compound & system & method & remark & E − E(AbBcBbA BaAcAaB) [meV per unit cell] \\
\hline
bilayer of MoSiGeN4 (N-Si-N-Mo-N-Ge-N from the bottom) on MoSiGeN4 (N-Ge-N-Mo-N-Si-N from the bottom) in AbBcBbA CbBaBbC stacking & atomic planes listed from the bottom, A/B/C for anions and a/b/c for cations & HSE06-D3(BJ) on r²SCAN+rVV10 geometries & not checked against measurements; sensitive to the layer spacing, which this method didn't relax & 71.21 \\